First-principles data

At the r2SCAN + spin-orbit coupling level, β-arsenic tritelluride shows a magnitude of the valence-band spin splitting of 0.00 meV, a coefficient α of the SOC-induced valence-band spin splitting of 0.00 eV Å, a SOC-induced conduction-band spin splitting of 0.00 meV and a spin-splitting coefficient αCB of 0.00 eV Å.

At the r2SCAN + spin-orbit coupling level, Sr3Ga2P4 (#15) shows a magnitude of the valence-band spin splitting of 0.00 meV, a coefficient α of the SOC-induced valence-band spin splitting of 0.00 eV Å, a SOC-induced conduction-band spin splitting of 0.00 meV and a spin-splitting coefficient αCB of 0.00 eV Å.

According to r2SCAN + spin-orbit coupling, Cs2UAs2O9 (#59) has a magnitude of the valence-band spin splitting of 0.00 meV, a coefficient α of the SOC-induced valence-band spin splitting of 0.00 eV Å, a SOC-induced conduction-band spin splitting of 0.00 meV and a spin-splitting coefficient αCB of 0.00 eV Å.

According to r2SCAN + spin-orbit coupling, Cs2RbSiF7 (#65) has a magnitude of the valence-band spin splitting of 0.00 meV, a coefficient α of the SOC-induced valence-band spin splitting of 0.00 eV Å, a SOC-induced conduction-band spin splitting of 0.00 meV and a spin-splitting coefficient αCB of 0.00 eV Å.

At the r2SCAN + spin-orbit coupling level, Cs4RbReO6 (#12) shows a magnitude of the valence-band spin splitting of 0.00 meV, a coefficient α of the SOC-induced valence-band spin splitting of 0.00 eV Å, a SOC-induced conduction-band spin splitting of 0.00 meV and a spin-splitting coefficient αCB of 0.00 eV Å.

According to r2SCAN + spin-orbit coupling, Hg(AsF6)Cl (#5) has a magnitude of the valence-band spin splitting of 7 meV, a SOC-induced conduction-band spin splitting of 4 meV and a spin-splitting coefficient αCB of 0.25 eV Å.

According to r2SCAN + spin-orbit coupling, C6H8FNO2 (P41) has a magnitude of the valence-band spin splitting of 0.00 meV and a SOC-induced conduction-band spin splitting of 0.00 meV.

According to r2SCAN + spin-orbit coupling, Y4N2Se2S (#12) has a magnitude of the valence-band spin splitting of 0.00 meV, a coefficient α of the SOC-induced valence-band spin splitting of 0.00 eV Å, a SOC-induced conduction-band spin splitting of 0.00 meV and a spin-splitting coefficient αCB of 0.00 eV Å.